First-principles data

α-cristobalite SiO2(101) with 4.9 single silanols per nm², band of the O-H stretch of weakly hydrogen-bonded OH bonded to Si (the lower in wavenumber of 2 such; one mode per cell) at the reacting site after the step O-H* + HfCl4 → O-HfCl3* + HCl, 1.6 nm² cell by rev-vdW-DF2 (remark: such values missed their lab check in r2SCAN+rVV10; the product may have lower forms) => ω_harm 3487 cm-1
bare Si(001)-2×1, band of the Si-H stretch of SiH bonded to three Si (one mode per cell) at the reacting site after the step SiH4(g) → SiH3* + H* (at neighbouring atoms of two dimers in one row (bare Si and bare Ge)), 2.4 nm² cell by GGA-PBEsol (remark: the product may have lower forms) => ω_harm 2078 cm-1